Q: What does optB88-vdW give for ordered Zr0.2Ti0.8 (1 0 0) (space group I4/m) (13.1 Å film) (remark: doubtful: it includes the strain energy of another functional's geometry)?
A: The surface energy γ is 1.92 J/m2.

Q: What does DFT-r2SCAN give for the (100) surface of TiPtO4 (space group I41md) (9.7 Å film)?
A: The surface energy γ is 1.37 J/m2.

Q: What does DFT-HSE06 give for the (11-20) surface of CdAlSbSe (space group R3m) (19.5 Å film)?
A: The surface energy γ is 0.44 J/m2.

Q: What does DFT-r2SCAN give for CdGa2O6Sn (0 0 1) (space group C2/c) (11.1 Å film)?
A: The surface energy γ is 1.19 J/m2.

Task: estimate the DFT-HSE06 result for AlMg2NaS4 (1 0 0) (space group I-42m) (12.0 Å film).
Answer: surface energy γ 0.75 J/m2

Task: estimate the DFT-PBEsol result for AgO2Tl (10-10) (space group R-3m) (9.9 Å film).
Answer: surface energy γ 0.89 J/m2

Q: What does rMS-RPBEl give for Sc2Y3 (11-20) (space group R-3m) (5.1 Å film) (remark: doubtful: it includes the strain energy of another functional's geometry)?
A: The surface energy γ is 1.10 J/m2.

Q: What does DFT-HSE06 give for N4TaW3 (11-20) (space group P-6m2) (5.7 Å film) (remark: doubtful: it includes the strain energy of another functional's geometry)?
A: The surface energy γ is 2.09 J/m2.

Task: estimate the MEAM (force field) result for Co3Fe5 (1 0 0) (space group I4/mmm) (9.9 Å film).
Answer: surface energy γ 2.43 J/m2

Q: What does EAM (force field) give for the (0001) surface of Cu3Al (space group P63/mmc) (8.4 Å film)?
A: The surface energy γ is 1.28 J/m2.

Q: What does HSE12s give for Ag5Pd4 (0 0 1) (space group I4/mmm) (4.0 Å film) (remark: doubtful: it includes the strain energy of another functional's geometry)?
A: The surface energy γ is 1.10 J/m2.

Task: estimate the DFT-HSE06 result for Au4InSi (1 0 0) (space group P-1) (8.9 Å film) (remark: doubtful: it includes the strain energy of another functional's geometry).
Answer: surface energy γ 0.69 J/m2